Formula; Space group; System; Functional; Remark; Defect formation enthalpy ΔH_f [eV]
La3Pt4Ge4; #71; neutral Ge monovacancy (5-fold site), pure-element reservoirs, 33-atom supercell; PET-OMat-S (machine-learned potential); -; 2.13
Y4BiTe3; I4/mmm; neutral Bi-on-Te antisite (site 1 of 2), 40-atom cell, from the pure elements; LDA; doubtful: it includes the strain energy of another functional's geometry; 0.61
Zr2TiAl3; #194; neutral Ti monovacancy, pure-element reservoirs, 36-atom supercell; HSE06; doubtful: it includes the strain energy of another functional's geometry; 1.21
Sc2ZrIr9; P4/mmm; neutral Ir vacancy (site 3 of 4), 24-atom cell, from the pure elements; HSE06; doubtful: it includes the strain energy of another functional's geometry; 2.89
HfMoN; #156; neutral Mo monovacancy, pure-element reservoirs, 27-atom supercell; r2SCAN; -; 1.88
CsRbMg2Bi2; #99; neutral Bi monovacancy (site 1 of 2), pure-element reservoirs, 24-atom supercell; r2SCAN; -; 3.37
TaMo7N8; Cm; neutral Mo vacancy (site 4 of 5), 32-atom cell, from the pure elements; r2SCAN; doubtful: it includes the strain energy of another functional's geometry; 0.93
Zr4Au3In; P4/mmm; neutral Au vacancy (site 2 of 3), 32-atom cell, from the pure elements; r2SCAN+SOC; -; 2.74
LaCuO3; Imma; neutral O vacancy (6-fold site), 40-atom cell, from the pure elements; SOGGA; doubtful: it includes the strain energy of another functional's geometry; 1.42
V2CrMn; #225; neutral vanadium monovacancy, pure-element reservoirs, 32-atom supercell; HSE06; doubtful: it includes the strain energy of another functional's geometry; 4.97
Ba2SrPt7B2; #12; neutral interstitial B, pure-element reservoirs, 36-atom supercell; HSE06; doubtful: it includes the strain energy of another functional's geometry; 1.13
Mg2Zn3S5; I-4m2; neutral S vacancy (site 1 of 3), 50-atom cell, from the pure elements; LDA; doubtful: it includes the strain energy of another functional's geometry; 4.30
CaCo3B2; #191; neutral Co monovacancy, pure-element reservoirs, 36-atom supercell; PBEsol; -; 2.30
Hf6FeSe2; #157; neutral Hf monovacancy (14-fold site), pure-element reservoirs, 27-atom supercell; r2SCAN; -; 2.29
Hf3Co2Ni4Si6; #12; neutral Si monovacancy (site 1 of 3), pure-element reservoirs, 45-atom supercell; PBEsol; -; 2.96
La2AuAl7; #99; neutral La monovacancy (next to 16 Al), pure-element reservoirs, 40-atom supercell; r2SCAN; -; 3.66